Calculated properties

Compound	System	Theory	Remark	Binding energy of the Mo 3d5/2 photoemission line (zero at the Fermi level, calibrated using one measured line) [eV]	Molybdenum 3d5/2 core-electron binding energy shift (ΔCEBE) from the same level in the substrate [eV]	Initial-state contribution to the Mo 3d5/2 core-level shift relative to the substrate peak [eV]	Final-state contribution to the Mo 3d5/2 core-level shift relative to the substrate peak [eV]
Mo(110), with half a layer of O in threefold hollows (2×1)	surface Mo atom (bonded to 2 O and 10 Mo, and to N of the adsorbate; 1.0 Å below the adsorbate-free surface's top heavy atom) beside intact adsorbed Ti(NMe2)4, coverage 0.89 per nm²	r²SCAN ΔSCF on r²SCAN+rVV10 geometries	its lab check passed, but had no case like this; at best metastable, as a reacted form is lower	228.35	0.45	0.52	-0.07